{"formula": "cubic Rh2Nb", "sg": "Fd-3m, No. 227", "xc": "HSE06", "energy of formation [eV per atom]": -0.25}
{"formula": "In3GaO", "sg": "Pm-3m", "xc": "WC", "energy of formation [eV per atom]": -0.15}
{"formula": "orthorhombic In5AgY6", "sg": "Cmmm, No. 65", "xc": "MS1", "remark": "doubtful: it includes the strain energy of another functional's geometry", "energy of formation [eV per atom]": -0.59}
{"formula": "IrSe2", "sg": "P42/mnm", "xc": "r2SCAN", "energy of formation [eV per atom]": -0.11}